DFT results

elementary step CF3* + * → CF2* + F* on Ir(111); harmonic transition-state theory on r²SCAN+rVV10//rev-vdW-DF2 (remark: the same calculation in rev-vdW-DF2 missed its lab check on barriers); 200 °C forward rate constant, log10(k/s⁻¹) 9.6; 300 °C forward rate constant, log10(k/s⁻¹) 10.1; 400 °C forward rate constant, log10(k/s⁻¹) 10.4; common logarithm of the rate constant of the back reaction in s⁻¹ per site, at 300 °C and unit coverages 11.0
surface step CH3OH* + I* → CH3O* + HI* on the (321) face of molybdenum; harmonic transition-state theory on RPBE//rev-vdW-DF2; common logarithm of the rate constant of the forward reaction in s⁻¹ per site, at 200 °C and unit coverages 2.3; common logarithm of the rate constant of the forward reaction in s⁻¹ per site, at 300 °C and unit coverages 4.1; common logarithm of the rate constant of the forward reaction in s⁻¹ per site, at 400 °C and unit coverages 5.3; common logarithm of the rate constant of the back reaction in s⁻¹ per site, at 300 °C and unit coverages 9.5
CH2OH(a) → CH2(a) + OH(a) on the copper (111) surface; harmonic transition-state theory on rev-vdW-DF2 (remark: this method missed its lab check on barriers); 200 °C forward rate constant, log10(k/s⁻¹) 3.8; 300 °C forward rate constant, log10(k/s⁻¹) 5.5; 400 °C forward rate constant, log10(k/s⁻¹) 6.6; common logarithm of the rate constant of the back reaction in s⁻¹ per site, at 300 °C and unit coverages 3.4
step ZnCl(ad) + H(ad) → HCl(ad) + Zn(ad) on the Ru (0001) facet; harmonic transition-state theory on optB88-vdW//rev-vdW-DF2 (remark: the same calculation in rev-vdW-DF2 missed its lab check on barriers); common logarithm of the rate constant of the forward reaction in s⁻¹ per site, at 200 °C and unit coverages -2.1; common logarithm of the rate constant of the forward reaction in s⁻¹ per site, at 300 °C and unit coverages 0.7; common logarithm of the rate constant of the forward reaction in s⁻¹ per site, at 400 °C and unit coverages 2.6; common logarithm of the rate constant of the back reaction in s⁻¹ per site, at 300 °C and unit coverages 12.1
splitting of surface-bound Al(CH3CH(CH2)CH3)Br into adsorbed Al(CH3CH(CH2)CH3) and one bromine adatom on an Al3Ti(110) slab terminated by aluminum; harmonic transition-state theory on RPBE//rev-vdW-DF2; 200 °C forward rate constant, log10(k/s⁻¹) 10.2; 300 °C forward rate constant, log10(k/s⁻¹) 10.6; 400 °C forward rate constant, log10(k/s⁻¹) 10.9; common logarithm of the rate constant of the back reaction in s⁻¹ per site, at 300 °C and unit coverages 11.6
reaction Ti(N(CH3)2)(NH)* → Ti(HN(CH3)2)N* on N/Ti-terminated TiN(100); harmonic transition-state theory on optB88-vdW//rev-vdW-DF2 (remark: the same calculation in rev-vdW-DF2 missed its lab check on barriers); 200 °C forward rate constant, log10(k/s⁻¹) -8.5; 300 °C forward rate constant, log10(k/s⁻¹) -4.7; 400 °C forward rate constant, log10(k/s⁻¹) -2.0; log10(k_rev/s⁻¹) at 300 °C 6.3
the reaction MoO2Cl* → MoOCl* + O* on Mo/N-terminated β-Mo2N(001); harmonic transition-state theory on r²SCAN+rVV10//rev-vdW-DF2 (remark: the same calculation in rev-vdW-DF2 missed its lab check on barriers); 200 °C forward rate constant, log10(k/s⁻¹) 3.1; 300 °C forward rate constant, log10(k/s⁻¹) 4.8; 400 °C forward rate constant, log10(k/s⁻¹) 6.0; common logarithm of the rate constant of the back reaction in s⁻¹ per site, at 300 °C and unit coverages 6.8
surface reaction Co(PF3)3_ads → Co(PF3)2_ads + PF3_ads at the Al/Co-terminated (110) surface of CoAl; harmonic transition-state theory on rev-vdW-DF2 (remark: this method missed its lab check on barriers; the program warned about an electronic state; the barrier may be far too high, as the path may not begin at the reactant's lowest pose; only an estimate, as no saddle converged); 200 °C forward rate constant, log10(k/s⁻¹) 8.8; 300 °C forward rate constant, log10(k/s⁻¹) 9.5; 400 °C forward rate constant, log10(k/s⁻¹) 9.9; common logarithm of the rate constant of the back reaction in s⁻¹ per site, at 300 °C and unit coverages 3.3
CHCHO(a) → HCO(a) + CH(a) on the nickel (111) surface; harmonic transition-state theory on r²SCAN+rVV10//rev-vdW-DF2 (remark: the same calculation in rev-vdW-DF2 missed its lab check on barriers); 200 °C forward rate constant, log10(k/s⁻¹) 3.4; 300 °C forward rate constant, log10(k/s⁻¹) 5.0; 400 °C forward rate constant, log10(k/s⁻¹) 6.2; common logarithm of the rate constant of the back reaction in s⁻¹ per site, at 300 °C and unit coverages 8.1
reaction of adsorbed RhCl(CO)2 with adsorbed H to give adsorbed Rh(CO)2 and adsorbed HCl on Rh(111) pre-covered with 6.0 H atoms per nm², slab cell with a surface area of 1.01 nm²; harmonic transition-state theory on RPBE//rev-vdW-DF2 (remark: only an estimate, as no saddle converged; may be too fast, as any rise to the separated fragments isn't counted); common logarithm of the rate constant of the forward reaction in s⁻¹ per site, at 200 °C and unit coverages 3.5; common logarithm of the rate constant of the forward reaction in s⁻¹ per site, at 300 °C and unit coverages 5.5; common logarithm of the rate constant of the forward reaction in s⁻¹ per site, at 400 °C and unit coverages 7.0
reaction Al(N(CH3)2)2(EtCp)* → Al(N(CH3)2)2* + (EtCp)* on Al/Ni-terminated NiAl(110); harmonic transition-state theory on rev-vdW-DF2 (remark: this method missed its lab check on barriers; an earlier saddle may be higher); 200 °C forward rate constant, log10(k/s⁻¹) 7.7; 300 °C forward rate constant, log10(k/s⁻¹) 8.9; 400 °C forward rate constant, log10(k/s⁻¹) 9.7; common logarithm of the rate constant of the back reaction in s⁻¹ per site, at 300 °C and unit coverages 7.5; log10 of the reactive sticking coefficient at 300 °C 0.0
Langmuir–Hinshelwood step H* + TiBr4* → TiBr3* + HBr* over silicon-terminated C49-TiSi2(021) (a < c < b cell); harmonic transition-state theory on rev-vdW-DF2 (remark: this method missed its lab check on barriers; probably too high; only an estimate, as no saddle converged); common logarithm of the rate constant of the forward reaction in s⁻¹ per site, at 200 °C and unit coverages 7.0; common logarithm of the rate constant of the forward reaction in s⁻¹ per site, at 300 °C and unit coverages 8.4; common logarithm of the rate constant of the forward reaction in s⁻¹ per site, at 400 °C and unit coverages 9.3
MoCl5(a) + H(a) → MoCl4(a) + HCl(a) on tetragonal MoSi2(112) (Si-terminated); harmonic transition-state theory on optB88-vdW//rev-vdW-DF2 (remark: the same calculation in rev-vdW-DF2 missed its lab check on barriers; only an estimate, as no saddle converged); common logarithm of the rate constant of the forward reaction in s⁻¹ per site, at 200 °C and unit coverages -5.5; common logarithm of the rate constant of the forward reaction in s⁻¹ per site, at 300 °C and unit coverages -2.0; common logarithm of the rate constant of the forward reaction in s⁻¹ per site, at 400 °C and unit coverages 0.4; common logarithm of the rate constant of the back reaction in s⁻¹ per site, at 300 °C and unit coverages 6.1
the reaction cyclo[C(CCH2)CHCHCHCH]* → cyclo[C(C)CHCHCHCH]* + CH2* on Ni-terminated δ-Ni2Si(100) (axes b < a < c); harmonic transition-state theory on rev-vdW-DF2 (remark: this method missed its lab check on barriers); 200 °C forward rate constant, log10(k/s⁻¹) -0.6; 300 °C forward rate constant, log10(k/s⁻¹) 1.8; 400 °C forward rate constant, log10(k/s⁻¹) 3.4; common logarithm of the rate constant of the back reaction in s⁻¹ per site, at 300 °C and unit coverages 8.4; log10 of the reactive sticking coefficient at 300 °C 0.0
the reaction CCNH* → CCN* + H* on Ni/Si-terminated NiSi(111); harmonic transition-state theory on rev-vdW-DF2 (remark: this method missed its lab check on barriers); 200 °C forward rate constant, log10(k/s⁻¹) 0.6; 300 °C forward rate constant, log10(k/s⁻¹) 2.9; 400 °C forward rate constant, log10(k/s⁻¹) 4.5; common logarithm of the rate constant of the back reaction in s⁻¹ per site, at 300 °C and unit coverages 0.6
the reaction Ti(CH3)* → Ti* + CH3* on Al-terminated γ-TiAl(110); harmonic transition-state theory on optB88-vdW//rev-vdW-DF2 (remark: the same calculation in rev-vdW-DF2 missed its lab check on barriers); 200 °C forward rate constant, log10(k/s⁻¹) 3.3; 300 °C forward rate constant, log10(k/s⁻¹) 5.1; 400 °C forward rate constant, log10(k/s⁻¹) 6.4; common logarithm of the rate constant of the back reaction in s⁻¹ per site, at 300 °C and unit coverages 9.8
elementary step CH2C(C)NH2* + * → CHC(C)NH2* + H* on Co(0001); harmonic transition-state theory on RPBE//rev-vdW-DF2; 200 °C forward rate constant, log10(k/s⁻¹) 8.2; 300 °C forward rate constant, log10(k/s⁻¹) 9.1; 400 °C forward rate constant, log10(k/s⁻¹) 9.8; common logarithm of the rate constant of the back reaction in s⁻¹ per site, at 300 °C and unit coverages 7.9
decomposition of chemisorbed or physisorbed CH3NC(CH3)NCH to surface-bound CH3NC(CH3)NC and H on Al/Rh-terminated RhAl(110); harmonic transition-state theory on optB88-vdW//rev-vdW-DF2 (remark: the same calculation in rev-vdW-DF2 missed its lab check on barriers); 200 °C forward rate constant, log10(k/s⁻¹) 4.1; 300 °C forward rate constant, log10(k/s⁻¹) 5.7; 400 °C forward rate constant, log10(k/s⁻¹) 6.9; common logarithm of the rate constant of the back reaction in s⁻¹ per site, at 300 °C and unit coverages 4.2
reaction Sc(CH3)Cp2* → ScCp2* + CH3* on Al/Sc-terminated Al3Sc(111); harmonic transition-state theory on r²SCAN+rVV10//rev-vdW-DF2 (remark: the same calculation in rev-vdW-DF2 missed its lab check on barriers; the barrier may be far too high, as the path may not begin at the reactant's lowest pose; the saddle is mainly another motion than the bond's breaking); 200 °C forward rate constant, log10(k/s⁻¹) 5.2; 300 °C forward rate constant, log10(k/s⁻¹) 6.6; 400 °C forward rate constant, log10(k/s⁻¹) 7.6; common logarithm of the rate constant of the back reaction in s⁻¹ per site, at 300 °C and unit coverages 3.9
CH2N* → CH2* + N* on the Si-terminated NbSi2(10-12) surface; harmonic transition-state theory on rev-vdW-DF2 (remark: this method missed its lab check on barriers; the surface itself rearranges); 200 °C forward rate constant, log10(k/s⁻¹) 3.8; 300 °C forward rate constant, log10(k/s⁻¹) 5.4; 400 °C forward rate constant, log10(k/s⁻¹) 6.6; common logarithm of the rate constant of the back reaction in s⁻¹ per site, at 300 °C and unit coverages 0.8
CHNH2* → CHNH* + H* on the Si-terminated CoSi2(111) surface; harmonic transition-state theory on rev-vdW-DF2 (remark: this method missed its lab check on barriers); 200 °C forward rate constant, log10(k/s⁻¹) 5.9; 300 °C forward rate constant, log10(k/s⁻¹) 7.4; 400 °C forward rate constant, log10(k/s⁻¹) 8.4; common logarithm of the rate constant of the back reaction in s⁻¹ per site, at 300 °C and unit coverages 3.6
RuO3(OH)* → RuO4* + H* on the Al-terminated RuAl(100) surface; harmonic transition-state theory on rev-vdW-DF2 (remark: this method missed its lab check on barriers); 200 °C forward rate constant, log10(k/s⁻¹) -0.6; 300 °C forward rate constant, log10(k/s⁻¹) 1.7; 400 °C forward rate constant, log10(k/s⁻¹) 3.3
the reaction Al(CH3)3* → Al(CH3)2* + CH3* on Al-terminated θ-CuAl2(001); harmonic transition-state theory on rev-vdW-DF2 (remark: this method missed its lab check on barriers); 200 °C forward rate constant, log10(k/s⁻¹) 9.7; 300 °C forward rate constant, log10(k/s⁻¹) 10.0; 400 °C forward rate constant, log10(k/s⁻¹) 10.2; common logarithm of the rate constant of the back reaction in s⁻¹ per site, at 300 °C and unit coverages 9.7; log10 of the reactive sticking coefficient at 300 °C 0.0
the reaction Ta(C2H5)Cl4* → Ta(C2H4)Cl4* + H* on Al-terminated Al3Ta(110); harmonic transition-state theory on r²SCAN+rVV10//rev-vdW-DF2 (remark: the same calculation in rev-vdW-DF2 missed its lab check on barriers; the barrier may be too low, as DFT didn't follow the whole path); 200 °C forward rate constant, log10(k/s⁻¹) 4.8; 300 °C forward rate constant, log10(k/s⁻¹) 6.1; 400 °C forward rate constant, log10(k/s⁻¹) 7.1; common logarithm of the rate constant of the back reaction in s⁻¹ per site, at 300 °C and unit coverages 9.4